Computed values

single F-for-O substitution in an amorphous InGaZnO₄ model obtained by cooling at 270 K ps⁻¹, O site originally coordinated by three Zn at 1.89, 1.95 and 2.10 Å and one In at 2.17 Å / HSE06 (relaxed in HSE06) (remark: a learned potential made the glass; not checked against measurements; one site in one model) / Fermi level, counted upwards from the conduction band minimum, at which the ion takes two electrons and parts into a neutral O vacancy and a distant ion (charge +1): 0.36 eV
F_O in amorphous In-Ga-Zn-O (In:Ga:Zn = 5:1:6), oxygen site, nearest neighbors in the defect-free cell: Ga 1.90 Å, Zn 1.97 Å, In 2.11 Å, Zn 2.12 Å / r2SCAN (remark: a learned potential made the glass; not checked against measurements; one site in one model) / Fermi level, counted upwards from the conduction band minimum, at which the ion takes two electrons and parts into a neutral O vacancy and a distant ion (charge +1): 0.88 eV
F_O in amorphous In-Ga-Zn-O (In:Ga:Zn = 2:1:1), on a threefold-coordinated O site with Ga (1.83, 1.84 Å) and Zn (2.03 Å) neighbors in the pristine host / DD-PBE0 (remark: a learned potential made the glass; not checked against measurements; one site in one model) / Fermi level, counted upwards from the conduction band minimum, at which the ion takes two electrons and parts into a neutral O vacancy and a distant ion (charge +1): 0.20 eV
F_O in amorphous In-Ga-Zn-O (In:Ga:Zn = 1:3:2), O site with Ga–O = 1.82 Å and Zn–O = 1.99, 2.00, 2.02 Å before defect formation / DD-PBE0 (remark: a learned potential made the glass; not checked against measurements; one site in one model) / Fermi level, counted upwards from the conduction band minimum, at which the ion takes two electrons and parts into a neutral O vacancy and a distant ion (charge +1): -0.10 eV